compound, space group, case, theory, remark, substitution energy [eV]
CsCl-type VRu, -, "Li incorporated on the vanadium sublattice, 1 in every 16 substituted", r²SCAN-L, doubtful: it includes the strain energy of another functional's geometry, -0.90
LaAuS2, Pbcm, "As substituting for S (5-fold site), 1 in 16", PBEsol+D3(BJ), doubtful: it includes the strain energy of another functional's geometry, 2.94
orthorhombic PtNi2Al3, Pmmm, "In incorporated on the Al sublattice (next to 6 Al, 6 Ni and 2 Pt), 1 in every 12 substituted", GGA-PBEsol, -, 1.38
hexagonal Sc4C2SbP, P-6m2, "Bi incorporated on the Sb sublattice, 1 in every 4 substituted", r²SCAN+SOC, doubtful: it includes the strain energy of another functional's geometry, 0.29
monoclinic CuIn, C2/m, "Ge incorporated on the In sublattice (next to 6 Cu and 6 In), 1 in every 15 substituted", GGA-PBEsol, -, 0.25
tetragonal YB4, P4/mbm, "Ga incorporated on the B sublattice (site 1 of 3), 1 in every 32 substituted", r²SCAN+SOC, -, 4.80
monoclinic Ba3WO6, C2/m, "H incorporated on the O sublattice (3-fold site), 1 in every 24 substituted", GGA-PBEsol, -, 4.41
CsYZnSe3, Cmcm, "Sb substituting for Se (4-fold site), 1 in 18", HSE06, doubtful: it includes the strain energy of another functional's geometry, 3.36
monoclinic Ga2S3, Cc, "Re substituting for Ga (site 2 of 2), 1 in 12", WC, doubtful: it includes the strain energy of another functional's geometry, 3.36
tetragonal Cu5SnAs, P4/mmm, "Ge incorporated on the As sublattice, 1 in every 4 substituted", r²SCAN+SOC, doubtful: it includes the strain energy of another functional's geometry, 0.21
cubic Sr2RuAlO6, Fm-3m, "La incorporated on the Sr sublattice, 1 in every 8 substituted", r²SCAN, not the ground state, -2.27
tetragonal U2Co2In, P4/mbm, "Zr incorporated on the U sublattice, 1 in every 12 substituted", r²SCAN, -, -1.24
MnP-type PtSi, -, "W incorporated on the Pt sublattice, 1 in every 16 substituted", PET-OMat-S (machine-learned potential), -, 1.55
rhombohedral Cd2Zn5S7, R3m, "N incorporated on the S sublattice (site 5 of 7), 1 in every 21 substituted", GGA-PBEsol, -, 3.37
trigonal WVS4, P-3m1, "Sc incorporated on the vanadium sublattice, 1 in every 6 substituted", PET-OMat-S (machine-learned potential), doubtful: it includes the strain energy of another functional's geometry, -0.25
delafossite PdCoO2, R-3m, "Re incorporated on the Co sublattice, 1 in every 7 substituted", r²SCAN, doubtful, 1.44
LaAg2SnGe, I4mm, "Si substituting for Ge, 1 in 5", GGA-PBEsol, -, 0.01
rhombohedral CsZn2BO3Cl2, R32, "F incorporated on the O sublattice, 1 in every 12 substituted", GGA-PBEsol, -, 2.20
monoclinic CoVO4, C2/m, "Hf incorporated on the vanadium sublattice, 1 in every 6 substituted", r²SCAN, -, -1.07
tetragonal AgCuHgGeS4, I-4, "Ni incorporated on the Cu sublattice, 1 in every 4 substituted", MACE-MPA-0 (machine-learned potential), -, 0.31
CoTl2GeO6, R3, "Pb substituting for Tl (site 2 of 2), 1 in 8", HSE06, doubtful: it includes the strain energy of another functional's geometry, 0.06
tetragonal FePt2Ni, P4/mmm, "Cd incorporated on the Ni sublattice, 1 in every 8 substituted", r²SCAN, -, 0.54
Ta3B4, Immm, "Sr substituting for Ta (7-fold site), 1 in 15", GGA-PBEsol, -, 5.31
cubic IrSn2, Fm-3m, "Zn incorporated on the Sn sublattice, 1 in every 16 substituted", SCAN, doubtful: it includes the strain energy of another functional's geometry, 0.54
Sb2AsS2, C2/m, "B substituting for As, 1 in 6", rVV10, -, 2.07
trigonal Ba5V5O14, P-3m1, "Y incorporated on the Ba sublattice (9-fold site), 1 in every 5 substituted", MS0, doubtful: it includes the strain energy of another functional's geometry, 0.64
monoclinic Sc6InAl5, C2/m, "Cd incorporated on the Al sublattice (site 3 of 3), 1 in every 10 substituted", GGA-PBEsol, -, 0.27
SrSiO3, Pm-3m, "Na substituting for Sr, 1 in 8", r²SCAN+D3(BJ)-ATM, -, 4.44
cubic BaCa3Pd, Pm-3m, "Ni incorporated on the Pd sublattice, 1 in every 8 substituted", HSE06, -, 1.65
monoclinic Cu2CoCrO4, C2/m, "Cl incorporated on the O sublattice (next to 3 Co and 1 Cu), 1 in every 16 substituted", r²SCAN, doubtful: the cell isn't fully relaxed, 4.18
monoclinic HfSn3S2Se6, P2/m, "Te incorporated on the S sublattice, 1 in every 4 substituted", r²SCAN+rVV10, -, 0.83
monoclinic Ta2PdS6, C2/m, "Te incorporated on the S sublattice (site 2 of 3), 1 in every 18 substituted", r²SCAN, doubtful: it includes the strain energy of another functional's geometry, 1.06